Simulation summary

MACE-MPA-0 (machine-learned potential) predicts that SeTeZn2 (P3m1) has a volume of 26.7 Å³ per atom.